Computed values

Cu2SiS3 (Imm2)
functional: PET-OMat-S (machine-learned potential)
min. optical phonon freq. at Γ (imag. as negative): 73.62 cm^-1

Mo2SeTe3 (Pm), -1.5% uniaxial strain along [100]
functional: DFT (LDA)
density of electronic states g(E) within roughly 0.2 eV on either side of the Fermi level: 0.329 states/eV per atom
ΔE vs. the undeformed cell: 1.556 meV atom⁻¹
uniaxial stress (tension positive): -1.512 GPa

V4CrMo5 (Amm2)
functional: MACE-MPA-0 (machine-learned potential)
E_f: -0.11 eV/atom

Ag2CdPbS2Se2 (Fmm2), +3.6% shear strain between [100] and [010]
functional: HSE12+SOC
remark: doubtful
computed smallest valence-to-conduction band gap at the same k-point: 0.520 eV

Hf2NbNi6Ga3 (Immm)
functional: DFT-PBEsol
avg. distance from Hf to its 8 NNs: 2.619 Å

wurtzite zinc telluride (P63mc), +3% uniaxial strain along [0001]
functional: DFT (r2SCAN)
mean transverse strain ε_trans: -0.578 %

NaSnP (R3m)
functional: MACE-MPA-0 (machine-learned potential)
Hill shear modulus: 15.41 GPa
Young's modulus E in the Hill approximation: 40.01 GPa
C11: 69.16 GPa
C12: 17.48 GPa
C13: 15.56 GPa
C33: 61.99 GPa

Mn2CoGa (F-43m), +3.6% biaxial strain in the (001) plane, other dimensions held
functional: hybrid DFT (HSE06)
remark: doubtful; without LO-TO splitting
top zone-centre optical mode: 223 cm^-1